First-principles data

With LDA, we obtain for a two-dimensional crystal of In3GaSe3S (Pm, #6) (1-layer slab) an electron band mass of 0.18 m_e. Calculations on Y4Sc2AlInN8 (Pm) with PBEsol (remark: doubtful) yield an electron band mass of 0.30 m_e.